First-principles data

r²SCAN+U run on Fe3RuO6 (space group R3) (remark: the magnetic order is undecided) finished: magnetic moment = 0.60 μB per atom
r²SCAN run on ordered Mg0.25Cd0.5Zn0.25O (space group Imma) finished: bulk modulus = 161 GPa
r²SCAN, for one domain at 0 K run on BaMgZnS3 (space group Pmn2_1) finished: magnitude of the longitudinal piezoelectric coefficient d33 along c = 19.0 pC/N
r²SCAN run on Ti3ON (space group Imm2) finished: modulus of elasticity in shear = 91 GPa, Young's modulus of elasticity = 238 GPa
HSE06+D3 run on Mg2PtSi (space group P6_3/mmc) finished: density = 7.08 g/cc
r²SCAN run on Ba6NiIn2 (space group P21/c) finished: average volume per atom = 46.5 Å^3/atom
r²SCAN+rVV10 run on Tl4Te2SeS (space group Pmc21) finished: E_f = -0.29 eV/atom
r²SCAN+D4 run on GaSiS (space group R-3m) finished: average volume per atom = 21.3 Å^3/atom